Computed values

- Mg2RuB6 [Pbam], 99Ru Mössbauer spectrum: r2SCAN isomer shift at Ru nuclei with respect to a metallic Ru absorber -0.19 mm/s, Ru Mössbauer quadrupole coupling constant e²qQ 0.40 mm/s, main component V_zz of the EFG tensor at Ru 5.21 ×10²¹ V/m², EFG asymmetry parameter η at the Ru site 0.58
- Y3RuZn8 [R3m], 99Ru Mössbauer spectrum: r2SCAN isomer shift at Ru nuclei with respect to a metallic Ru absorber -0.68 mm/s, Ru Mössbauer quadrupole coupling constant e²qQ -0.01 mm/s, main component V_zz of the EFG tensor at Ru -0.101 ×10²¹ V/m², EFG asymmetry parameter η at the Ru site 0.00
- TmRuGe [Pnma], 99Ru Mössbauer spectrum: r2SCAN isomer shift at Ru nuclei with respect to a metallic Ru absorber -0.35 mm/s, Ru Mössbauer quadrupole coupling constant e²qQ 0.43 mm/s, main component V_zz of the EFG tensor at Ru 5.52 ×10²¹ V/m², EFG asymmetry parameter η at the Ru site 0.26
- Co5Hf6Ru [Immm, no. 71], Ru-99 Moessbauer spectrometry: r2SCAN isomer shift at Ru nuclei with respect to a metallic Ru absorber 0.17 mm/s, Ru Mössbauer quadrupole coupling constant e²qQ -0.07 mm/s, main component V_zz of the EFG tensor at Ru -0.91 ×10²¹ V/m², EFG asymmetry parameter η at the Ru site 0.64
- IrMg2P2Ru [Ibam, no. 72], Ru-99 Moessbauer spectrometry: r2SCAN isomer shift at Ru nuclei with respect to a metallic Ru absorber -0.43 mm/s, Ru Mössbauer quadrupole coupling constant e²qQ 0.18 mm/s, main component V_zz of the EFG tensor at Ru 2.38 ×10²¹ V/m², EFG asymmetry parameter η at the Ru site 0.72
- Nb2RuV [P4/mmm, no. 123], Ru-99 Moessbauer spectrometry: r2SCAN isomer shift at Ru nuclei with respect to a metallic Ru absorber 0.16 mm/s, Ru Mössbauer quadrupole coupling constant e²qQ 0.52 mm/s, main component V_zz of the EFG tensor at Ru 6.65 ×10²¹ V/m², EFG asymmetry parameter η at the Ru site 0.00
- CaRu2Al2B [P4/mmm], 99Ru Mössbauer spectrum: r2SCAN isomer shift at Ru nuclei with respect to a metallic Ru absorber -0.26 mm/s, Ru Mössbauer quadrupole coupling constant e²qQ 0.69 mm/s, main component V_zz of the EFG tensor at Ru 8.93 ×10²¹ V/m², EFG asymmetry parameter η at the Ru site 0.47
- Be2Ru [P6_3/mmc, no. 194], Ru-99 Moessbauer spectrometry: r2SCAN isomer shift at Ru nuclei with respect to a metallic Ru absorber -0.19 mm/s, Ru Mössbauer quadrupole coupling constant e²qQ -0.02 mm/s, main component V_zz of the EFG tensor at Ru -0.32 ×10²¹ V/m², EFG asymmetry parameter η at the Ru site 0.00